Simulation summary

Within HSE06 on r2SCAN geometries, an O atom (bonded to 2 In, 1 Ga and 1 Zn; 2.65 Å from the defect) at an O vacancy holding one H (charge -1; as H on metal; the missing O was bonded to 1 In, 1 Ga and 2 Zn; nearest metals Zn at 1.7 Å, Ga at 2.0 Å, Zn at 2.3 Å, In at 2.5 Å and Zn at 3.2 Å) in InGaZnO4 (amorphous, low density, 4.75 g/cm³) (remark: such values missed their lab check; a learned potential made the glass; it may ionize in a larger cell; metals trap two of the electrons, and in HSE06 such forms are almost never as stable as charge +1) is found to have a nuclear quadrupole coupling constant C_Q of ¹⁷O of 2.69 MHz.